We ran HSE06 hybrid DFT on Si8P7N in Cm and found that its average distance between N and its 3 nearest neighbours is 1.805 Å and its average distance between P and its 3 nearest neighbours is 2.233 Å.